Calculated properties

We ran GGA-PBEsol on a (10-10)-oriented film of BaO (about 8 Å thick, with Pb for the outermost Ba) and found that its average nearest-neighbour interatomic distance is 2.453 angstrom, its separation of the outermost nuclei along the surface normal is 4.911 angstrom and its substituent–host nearest-neighbor distance in the film is 2.454 angstrom.
When the (11-20) surface of Sr6Pt2Au [P-31m] (11.1 Å film) is calculated with GGA-PBEsol, the surface formation energy is 0.64 J/m^2.
We ran GGA-PBEsol on neutral antisite W on the Al sublattice (W_Al) (site 2 of 4) in trigonal WMoPtAl9 [P312, no. 149] (36-atom cell) and found that its mean density of states in a window of roughly ±0.4 eV centred on EF is 0.497 states/eV per atom.
When Y2Zn2Al [P4/mbm] is calculated with HSE12, the calculated VBM–CBM gap is 0.00 eV.
When neutral antisite Li on the Fe sublattice (Li_Fe) (site 3 of 3) in monoclinic Li4NbFe3O12 [P2, no. 3] (40-atom cell, from the pure elements) is calculated with r²SCAN (remark: not the ground state; doubtful), the ΔEf is 4.81 eV.
When the (010) orthorhombic CdSiN2 surface [Pna2_1, no. 33] (13.3 Å film) is calculated with HISS (remark: doubtful: it includes the strain energy of another functional's geometry), the surface formation energy is 1.96 J/m^2.
We ran HSE on rhombohedral Rh3In4 [R-3m, no. 166] and found that its calculated VBM–CBM gap is 0.00 eV.
When the (100) surface of MgAuZn2 [I-4m2] (8.1 Å film) is calculated with r2SCAN+SOC, the calculated VBM–CBM gap is 0.00 eV.
When the (001) cubic V4SbSe8 surface [F-43m, no. 216] (5.1 Å film) is calculated with GGA-PBEsol, the mean density of states in a window of roughly ±0.2 eV centred on EF is 0.496 states/eV per atom, the DOS spin polarization near EF is 25.40 % and the maximum local spin moment is 0.953 μ_B.
When In3Ga2P5 [C2] is calculated with r²SCAN, the length of lattice vector a is 12.74 angstrom, the b-axis length is 5.727 angstrom and the c is 9.018 angstrom.
When a neutral Yb vacancy (V_Yb) in cubic YbNi4Au [F-43m, no. 216] (24-atom cell) is calculated with GGA-PBEsol, the DOS spin polarization near EF is -16.37 % and the maximum local spin moment is 0.252 μ_B.
We ran r²SCAN on In5As2Sb3 [Cm] and found that its length of lattice vector a is 14.96 angstrom, its b-axis length is 4.520 angstrom, its c is 11.04 angstrom, its ρ is 5.580 g/cm^3, its average nearest-neighbour interatomic distance is 2.706 angstrom and its angle β between the conventional lattice vectors a and c is 119.7 deg.
We ran r²SCAN on tetragonal RbNaCd2Bi2 [P4mm, no. 99] and found that its calculated VBM–CBM gap is 0.00 eV.
We ran HSE on Sb substituting for Co in B20 CoSi [P213] (1 in 16) (remark: doubtful: it includes the strain energy of another functional's geometry) and found that its ΔE_sub is 6.57 eV.
When a (110)-oriented film of NiAu2Zn (about 8 Å thick, with Ag for the outermost Au) is calculated with WC, the mean density of states in a window of roughly ±0.2 eV centred on EF is 0.505 states/eV per atom.
When tetragonal TiNbCo4Al2 [P4/mmm, no. 123] is calculated with GGA-PBEsol, the mixing energy relative to TiCo2Al and NbCo2Al in the Fm-3m structure is 4.064 meV per atom.